HISS gives Cu₂MoTi₃ (P-3m1) a density of states within about 0.2 eV of the Fermi level of 0.885 states/eV per atom.

HSE predicts that C₃TiVW (P3m1) (+1% biaxial strain parallel to (10-10)) has a density of states within about 0.2 eV of the Fermi level of 0.356 states/eV per atom, an energy relative to the unstrained cell of 4.147 meV/atom and a mean in-plane stress, positive in tension of 6.772 GPa.